Calculated properties

InBNSb (P3m1) / DFT-PBEsol / DOS within ~0.2 eV of E_F: 0.132 states/eV per atom
NiCu2Al3 (P4/mmm) / DFT-r2SCAN / DOS within ~0.2 eV of E_F: 0.204 states/eV per atom
ReMoS₂Se₂, 2D sheet, biaxial in-plane strain ε = +1.5% / DFT-r2SCAN / DOS within ~0.2 eV of E_F: 0.496 states/eV per atom
AlCuTi₂ (P4/mmm) / DFT-PBEsol / DOS within ~0.2 eV of E_F: 1.143 states/eV per atom / Fermi-surface average of v_F: 3.036 10⁵ m/s